α-quartz germanium dioxide(0001) surface, 5.6 Å thick layer by DFT (LDA) -> electron affinity 6.13 eV
Th4O4Se3S (I4mm) by DFT-r2SCAN -> electron effective mass 0.50 electron masses